Simulation summary

bare Rh(111), surface Rh atom (bonded to 9 Rh, and to Mg of the adsorbate; level with the adsorbate-free surface's top heavy atom; one of 2 alike) beside intact adsorbed MgCp2, coverage 1.01 per nm²
functional: RPBE ΔSCF on r²SCAN+rVV10 geometries
remark: its lab check passed, but had no case like this; partly dissociated, with a bond stretched by over 18%; at best metastable, as a reacted form is lower
binding energy Eb of the rhodium 3d5/2 level with respect to the Fermi energy after calibration to one experimental line: 306.72 eV
Rh 3d5/2 binding energy shift relative to the substrate peak: -0.50 eV